Simulation summary

* adsorbed Si2Cl6 on Si-terminated tetragonal MoSi2(112): rev-vdW-DF2 Cl-Si bond length within the adsorbate 2.05 Å, Si-Si bond length within the adsorbate 2.36 Å
* SiHCl3 adsorbed on Ir(111): rev-vdW-DF2 (remark: some starts fell apart, so it may be short-lived) Cl-Si bond length within the adsorbate 2.05 Å, Si-H bond length within the adsorbate 1.48 Å
* SiCl3I adsorbed on NiSi(111) exposing both Ni and Si atoms: rev-vdW-DF2 Cl-Si bond length within the adsorbate 2.04 Å, Si-I bond length within the adsorbate 2.47 Å
* Si2Cl6 adsorbed on C54-TiSi2(111) with Si termination: rev-vdW-DF2 Cl-Si bond length within the adsorbate 2.05 Å, Si-Si bond length within the adsorbate 2.37 Å